Relaxed structures from a DFT study of RuHCl(CO)3 adsorbed on Al/Ru-terminated RuAl(110)

They can include metastable forms and reference structures, such as a clean host or a free molecule. Learned potentials proposed many of the starting structures, and made any amorphous part.

A slab (Al32C3ClHO3Ru33), relaxed in rev-vdW-DF2 with the first 32 atoms held:
73
Lattice="10.3674 0 0 -3.4558 9.7744 0 0 0 25" pbc="T T F"
Ru 0.864 1.222 6
Al 3.456 1.222 6
Ru 6.048 1.222 6
Al 8.639 1.222 6
Al 0 3.665 6
Ru 2.592 3.665 6
Al 5.184 3.665 6
Ru 7.776 3.665 6
Ru -0.864 6.109 6
Al 1.728 6.109 6
Ru 4.32 6.109 6
Al 6.912 6.109 6
Al -1.728 8.553 6
Ru 0.864 8.553 6
Al 3.456 8.553 6
Ru 6.048 8.553 6
Al 0 0 8.116
Ru 2.592 0 8.116
Al 5.184 0 8.116
Ru 7.776 0 8.116
Ru -0.864 2.444 8.116
Al 1.728 2.444 8.116
Ru 4.32 2.444 8.116
Al 6.912 2.444 8.116
Al -1.728 4.887 8.116
Ru 0.864 4.887 8.116
Al 3.456 4.887 8.116
Ru 6.048 4.887 8.116
Ru -2.592 7.331 8.116
Al 0 7.331 8.116
Ru 2.592 7.331 8.116
Al 5.184 7.331 8.116
Ru 0.852 1.221 10.191
Al 3.457 1.209 10.214
Ru 6.036 1.223 10.219
Al 8.637 1.23 10.231
Al -0.015 3.663 10.23
Ru 2.592 3.666 10.209
Ru 7.767 3.669 10.205
Ru -0.847 6.113 10.216
Al 1.721 6.113 10.246
Ru 4.334 6.118 10.192
Al 6.915 6.104 10.232
Ru 0.866 8.546 10.217
Ru 6.048 8.549 10.212
Al -1.731 8.562 10.219
Al 3.461 8.566 10.178
Al 5.194 3.649 10.253
Al 1.731 2.398 12.227
Al 3.475 4.935 12.171
Al 5.178 0.016 12.342
Al 10.345 0.051 12.347
Al 6.972 2.381 12.307
Al 8.587 4.95 12.281
Al -0.049 7.347 12.313
Al 5.191 7.296 12.345
Ru 7.749 7.378 12.298
Ru 4.297 9.701 12.288
Ru -0.852 9.769 12.309
Ru -0.84 2.516 12.382
Ru 6.048 4.847 12.403
Ru 2.571 7.327 12.414
Ru 4.359 2.446 12.469
Ru 0.88 4.881 12.513
H 2.862 2.009 13.796
C 2.021 5.998 13.794
C 4.613 3.862 13.924
Ru 2.658 3.627 14.366
Cl 0.055 3.546 14.481
O 5.568 4.378 14.53
O 2.242 5.782 14.988
C 3.195 2.879 16.021
O 3.533 2.393 17.008

A slab (Al32C3ClHO3Ru33), relaxed in rev-vdW-DF2 with the first 32 atoms held:
73
Lattice="10.3674 0 0 -3.4558 9.7744 0 0 0 25" pbc="T T F"
Ru 0.864 1.222 6
Al 3.456 1.222 6
Ru 6.048 1.222 6
Al 8.639 1.222 6
Al 0 3.665 6
Ru 2.592 3.665 6
Al 5.184 3.665 6
Ru 7.776 3.665 6
Ru -0.864 6.109 6
Al 1.728 6.109 6
Ru 4.32 6.109 6
Al 6.912 6.109 6
Al -1.728 8.553 6
Ru 0.864 8.553 6
Al 3.456 8.553 6
Ru 6.048 8.553 6
Al 0 0 8.116
Ru 2.592 0 8.116
Al 5.184 0 8.116
Ru 7.776 0 8.116
Ru -0.864 2.444 8.116
Al 1.728 2.444 8.116
Ru 4.32 2.444 8.116
Al 6.912 2.444 8.116
Al -1.728 4.887 8.116
Ru 0.864 4.887 8.116
Al 3.456 4.887 8.116
Ru 6.048 4.887 8.116
Ru -2.592 7.331 8.116
Al 0 7.331 8.116
Ru 2.592 7.331 8.116
Al 5.184 7.331 8.116
Ru 0.859 1.218 10.184
Al 3.461 1.216 10.232
Ru 6.038 1.224 10.217
Al 8.64 1.226 10.23
Al -0.024 3.67 10.23
Ru 2.596 3.67 10.21
Al 5.203 3.653 10.233
Ru 7.766 3.663 10.209
Ru -0.855 6.119 10.215
Al 1.711 6.12 10.248
Ru 4.329 6.112 10.19
Al 6.91 6.098 10.246
Ru 6.05 8.545 10.208
Al -1.732 8.568 10.243
Ru 0.849 8.558 10.222
Al 3.459 8.561 10.177
Al 1.682 2.437 12.173
Al 3.484 4.93 12.17
Al -0.009 0.042 12.339
Al 6.975 2.359 12.31
Al 8.574 4.946 12.283
Al 5.194 7.275 12.341
Al -0.054 7.374 12.318
Ru 7.75 7.368 12.301
Ru 4.324 9.688 12.283
Al 1.77 9.757 12.307
Ru 2.616 0.06 12.411
Ru -0.851 2.514 12.384
Ru 6.03 4.805 12.42
Ru 2.57 7.306 12.406
Ru 4.381 2.399 12.512
Ru 0.826 4.913 12.515
C 2.053 5.96 13.787
C 2.983 1.644 13.93
C 4.646 3.927 13.958
Ru 2.689 3.597 14.25
Cl 0.132 3.467 14.487
O 2.825 0.598 14.572
O 5.57 4.441 14.593
O 2.305 5.71 14.97
H 3.165 3.13 15.72

A slab (Al32C3ClHO3Ru33), relaxed in rev-vdW-DF2 with the first 32 atoms held:
73
Lattice="10.3674 0 0 -3.4558 9.7744 0 0 0 25" pbc="T T F"
Ru 0.864 1.222 6
Al 3.456 1.222 6
Ru 6.048 1.222 6
Al 8.639 1.222 6
Al 0 3.665 6
Ru 2.592 3.665 6
Al 5.184 3.665 6
Ru 7.776 3.665 6
Ru -0.864 6.109 6
Al 1.728 6.109 6
Ru 4.32 6.109 6
Al 6.912 6.109 6
Al -1.728 8.553 6
Ru 0.864 8.553 6
Al 3.456 8.553 6
Ru 6.048 8.553 6
Al 0 0 8.116
Ru 2.592 0 8.116
Al 5.184 0 8.116
Ru 7.776 0 8.116
Ru -0.864 2.444 8.116
Al 1.728 2.444 8.116
Ru 4.32 2.444 8.116
Al 6.912 2.444 8.116
Al -1.728 4.887 8.116
Ru 0.864 4.887 8.116
Al 3.456 4.887 8.116
Ru 6.048 4.887 8.116
Ru -2.592 7.331 8.116
Al 0 7.331 8.116
Ru 2.592 7.331 8.116
Al 5.184 7.331 8.116
Ru 0.861 1.237 10.215
Al 3.466 1.218 10.226
Ru 6.04 1.211 10.183
Al 8.643 1.206 10.229
Ru 2.599 3.649 10.223
Ru 7.783 3.674 10.208
Ru -0.86 6.112 10.198
Al 1.738 6.114 10.173
Ru 4.326 6.103 10.214
Al 6.899 6.124 10.216
Al -1.734 8.551 10.23
Ru 0.861 8.55 10.21
Al 3.46 8.551 10.237
Ru 6.037 8.552 10.204
Al 0.006 3.658 10.251
Al 5.184 3.675 10.251
Al 6.914 2.391 12.17
Al -1.74 4.944 12.228
Al 1.771 2.406 12.321
Al 3.439 4.908 12.302
Al -0.053 7.323 12.344
Ru 2.524 7.29 12.286
Al 5.119 7.331 12.342
Ru 7.712 7.33 12.32
Al -3.369 9.754 12.279
Ru -0.809 9.764 12.299
Al 1.785 9.763 12.341
Ru 7.845 0.023 12.393
Ru 4.348 2.449 12.399
Ru 0.85 4.863 12.398
Ru 9.489 2.445 12.519
Ru 6.01 4.894 12.464
C -0.171 3.887 13.793
H 7.436 5.316 13.829
C 5.757 3.409 13.877
Ru 7.688 3.681 14.369
Cl 8.483 1.255 14.491
O 4.79 2.924 14.505
O -0.447 4.038 14.979
C 7.023 4.236 16.055
O 6.62 4.614 17.065

A slab (Al32C3ClHO3Ru33), relaxed in rev-vdW-DF2 with the first 32 atoms held:
73
Lattice="10.3674 0 0 -3.4558 9.7744 0 0 0 25" pbc="T T F"
Ru 0.864 1.222 6
Al 3.456 1.222 6
Ru 6.048 1.222 6
Al 8.639 1.222 6
Al 0 3.665 6
Ru 2.592 3.665 6
Al 5.184 3.665 6
Ru 7.776 3.665 6
Ru -0.864 6.109 6
Al 1.728 6.109 6
Ru 4.32 6.109 6
Al 6.912 6.109 6
Al -1.728 8.553 6
Ru 0.864 8.553 6
Al 3.456 8.553 6
Ru 6.048 8.553 6
Al 0 0 8.116
Ru 2.592 0 8.116
Al 5.184 0 8.116
Ru 7.776 0 8.116
Ru -0.864 2.444 8.116
Al 1.728 2.444 8.116
Ru 4.32 2.444 8.116
Al 6.912 2.444 8.116
Al -1.728 4.887 8.116
Ru 0.864 4.887 8.116
Al 3.456 4.887 8.116
Ru 6.048 4.887 8.116
Ru -2.592 7.331 8.116
Al 0 7.331 8.116
Ru 2.592 7.331 8.116
Al 5.184 7.331 8.116
Ru 0.846 1.237 10.215
Al 3.444 1.211 10.213
Ru 6.047 1.223 10.238
Al 8.628 1.224 10.197
Al 0.01 3.699 10.217
Ru 2.591 3.654 10.192
Al 5.195 3.664 10.207
Ru 7.776 3.665 10.223
Ru -0.883 6.121 10.205
Ru 4.315 6.109 10.197
Al -1.721 8.569 10.232
Ru 0.881 8.551 10.2
Al 3.445 8.559 10.242
Ru 6.068 8.558 10.203
Al 1.71 6.097 10.261
Al 6.907 6.091 10.254
Al 3.469 4.814 12.227
Al 5.119 7.408 12.188
Ru 2.584 0.035 12.309
Ru -0.824 2.438 12.267
Ru 4.356 2.41 12.281
Al 1.75 2.471 12.348
Al -1.688 4.851 12.306
Al -0.056 7.376 12.27
Al 1.724 9.715 12.336
Al 6.949 2.47 12.367
Ru 0.866 4.907 12.426
Ru 2.558 7.228 12.399
Ru 7.768 7.308 12.379
Al 6.903 9.764 12.351
Ru 7.747 0.008 12.472
Ru 6.086 4.908 12.471
H 4.502 4.495 13.864
C 6.331 6.325 13.911
C 4.324 9.053 14.178
Ru 4.376 6.087 14.363
Cl 1.849 6.154 14.472
O 7.266 6.898 14.499
O 4.292 8.444 15.195
C 4.901 5.364 16.038
O 5.251 4.891 17.028
